DFT results

- Nb8Au (space group #139), (110) surface plane, 13.7 Å film: HSE (remark: doubtful: it includes the strain energy of another functional's geometry) surface energy per unit area 2.8 J/m²
- Hf4Ta4Ga3Si (space group #3): r²SCAN mean density of states in a window of roughly ±0.4 eV centred on E_F 0.427 states/eV per atom, polycrystalline shear modulus in the Voigt-Reuss-Hill approximation 113.1 GPa, Young's modulus E in the Hill approximation 277.1 GPa, energy relative to the composition-weighted average of HfTaGa and HfTaSi in their Ima2 forms -4.898 meV/atom, Hill-averaged Poisson ratio 0.225, polycrystalline longitudinal elastic wave velocity v_l 4.940 km s⁻¹
- Ag5Cu3 (space group #12), (100) surface plane, 4.5 Å film: MEAM (force field) surface energy per unit area 1.0 J/m²
- RbZnInAs2 (space group #12), (100) surface plane, 6.7 Å film: HSE calculated band-gap energy 0.9 eV